Computed values

single-silanol-terminated (101) surface of α-cristobalite SiO2 with a hydroxyl density of 4.9 nm⁻², etch step (*CH2)SiF3 + HF(g) + H2O(g) → *CH3 + H2O(g) + SiF4(g) (HF breaking the last Si-C back bond, with H2O as the proton's relay), in-plane cell area of 1.63 nm² by r2SCAN+rVV10 → TS imaginary frequency (lower bound) 388 cm-1
(110) face of GaAs with no preadsorbed species, etch step *GaCl + HCl(g) → *GaCl-Cl + H (on 1 As), where Cl is shared with Ga (HCl splitting its H-Cl bond; once the site has reacted with 1 HCl), in-plane cell area of 1.35 nm² by r2SCAN+rVV10 (remark: the molecule first splits at other atoms; the saddle covers only a later part of the step; so low a frequency is only rough) → TS imaginary frequency (lower bound) 83 cm-1
Ge(100)-(2×1), with one H on each dimer atom, etch step (*Ge)2(*GeH)Ge(OCH3) + HF(g) → (*Ge)2GeF(OCH3) + *GeH2 (HF breaking the Ge-Ge dimer bond), 1.28 nm² cell by r2SCAN+rVV10 (remark: so low a frequency is only rough) → TS imaginary frequency (lower bound) 147 cm-1
clean rutile-type GeO2(110), etch step Br2(g) → Br (on 1 Ge) + Br (on 1 O) (Br2 breaking its Br-Br bond), in-plane cell area of 1.07 nm² by r2SCAN+rVV10 (remark: may be too low, as electrons may enter the slab's coarsely sampled conduction band; sensitive to the slab's thickness; so low a frequency is only rough) → TS imaginary frequency (lower bound) 98 cm-1